Simulation summary

Calculations on the (010) orthorhombic platinum silicide surface (7.2 Å thick film) with PET-MAD-S 1.6 (machine-learned potential) yield a surface energy per unit area of 1.6 J/m².
With revPBE, we obtain for a (11-20) film of Si5C (about 7 Å thick ({110} on the underlying cubic axes), with Sn for the outermost Si) a density of states N(E) averaged over approximately EF ± 0.2 eV of 0.217 states/eV per atom.
With revPBE, we obtain for a fluorine atom occupying an oxygen lattice site (site 3 of 4) in monoclinic ScLuSi₂O₇ (space group C2, no. 5) (1-in-21 replacement) (remark: doubtful: it includes the strain energy of another functional's geometry) an energy of substitution of 2.3 eV.
Calculations on a (001) film of PdAl (about 7 Å thick) with DFT-PBEsol yield a workfunction of 4.5 eV.
Calculations on the (100) facet of tetragonal HgTe (mercuric telluride) (space group I4̄m2, no. 119) (5.9 Å thick film) with DFT-PBEsol yield an average nearest-neighbor distance of 2.972 angstrom, a distance between the top and bottom atomic planes of the slab of 3.384 angstrom and a shortest interatomic distance of 2.972 angstrom.
Calculations on F substituting for O (next to 1 Nb and 1 Ti) in Pb2TiNbO6 (space group P4/mmm) (1 in 18) with DFT-PBEsol yield a density of states N(E) averaged over approximately EF ± 0.4 eV of 0.322 states/eV per atom.
With rSCAN, we obtain for a sheet of MoSeTe (remark: doubtful) a valence band maximum below the vacuum level of 5.7 eV.
Calculations on the (11-20) surface of AgSnTeSe (space group R3m) (4.2 Å film) with DFT-PBE yield a density of states N(E) averaged over approximately EF ± 0.2 eV of 0.601 states/eV per atom.
With PBE+D3(BJ), we obtain for a tellurium atom occupying an iodine lattice site (site 1 of 2) in β-bismuth monoiodide (space group C2/m, no. 12) (1-in-12 replacement) a unit-cell parameter a of 14.36 angstrom, a unit-cell parameter b of 4.351 angstrom, a lattice parameter c of 10.55 angstrom, a mean dopant-site bond length (CN = 2) of 2.958 angstrom and a relative change in mean atomic volume of -1.679 %.
Calculations on orthorhombic WNb₄Ta₃ (space group Pmmm, no. 47) with PET-OMat-S (machine-learned potential) yield a polycrystalline shear wave velocity of 1.386 km s⁻¹ and a Debye temperature (elastic) of 179.3 K.
With DFT-r2SCAN, we obtain for monoclinic SnGe₂Si₉ (space group Cm, no. 8) a harmonic mean of the directional hole effective masses of 0.181 m_0, a GH of 61.37 GPa, a VRH-averaged elastic modulus E of 148.7 GPa, a highest phonon frequency at q = 0 for the cell used in the calculation of 484.5 cm-1, a Poisson's ratio (Voigt–Reuss–Hill average) of 0.212 and an empirically estimated Vickers hardness of 9.267 GPa.
Calculations on the (112̄0) trigonal Al₂YSi₂ surface (space group P3̄m1, no. 164) (10.4 Å thick film) with WC (remark: doubtful: it includes the strain energy of another functional's geometry) yield a surface energy per unit area of 1.2 J/m².
Calculations on a sheet of trigonal MoSSe (space group P3̄m1, no. 164) (2 monolayers) with SCAN yield an electron affinity of 4.7 eV.
Calculations on the (112̄0) facet of trigonal LaYO₃ (lanthanum yttrium oxide) (space group P3m1, no. 156) (7.6 Å thick film) with DFT-PBEsol yield a valence band maximum below the vacuum level of 4.2 eV.
Calculations on SnGeSi2O8 (space group C2) with DFT-PBE yield a volume per atom of 16 Å³ per atom.
Calculations on a neutral Lu vacancy in Lu2CdS4 (space group Fd-3m) (28-atom cell) with DFT-r2SCAN (remark: doubtful: the moment doesn't fit the electron count, so bands are partly filled on this k-mesh) yield a net spin magnetization integrated over the cell of 2.65 μ_B and a maximum spin magnetic moment on a single atom of 0.330 μ_B.